Simulation summary

| Compound | Symmetry | Theory | Second-order elastic constant C<sub>44</sub> [GPa] | Hill-averaged Poisson ratio | Empirically estimated Vickers hardness [GPa] | Longitudinal acoustic velocity (polycrystalline average) [km s⁻¹] | v<sub>t</sub> (polycrystal) [km s⁻¹] | Debye temperature from elastic constants [K] |
|---|---|---|---|---|---|---|---|---|
| InGa3AlP5 | R3m | PET-OMAD-S (machine-learned potential) | 34.32 | 0.276 | 6.012 | 5.696 | 3.171 | 379.8 |